α-cristobalite SiO2(101) surface with a single-silanol density of 4.9 nm⁻², reaction O-SiH(NMe2)2* + OH → O-Si(NMe2)2(OH)* + H (ligand's substitution by a radical; following O-H* + SiH(NMe2)3 → O-SiH(NMe2)2* + HNMe2; the grafted Si is bonded to one O of the surface), 1.63 nm² cell; r2SCAN+rVV10; d(Si-O) of the new bond, product 1.63 Å
(2×1)-reconstructed Si(100) carrying one H on every dimer atom, etch step (*Si)2(*SiH)SiH + H2O2(g) → (*Si)2(*SiH)Si(OH) + H2O(g) (H2O2 replacing H), 1.18 nm² cell; r2SCAN+rVV10; bond length of the newly formed Si–O bond in the product state 1.66 Å
hydroxylated wurtzite ZnO(0001), with 5.6 bridging OH per nm², reaction O-H* + SiH3(NiPr2) → O-SiH3* + HNiPr2 (first ligand exchange), 1.08 nm² cell; r2SCAN+rVV10 (remark: the polar slab has an unscreened field); d(Si-O) of the new bond, product 1.61 Å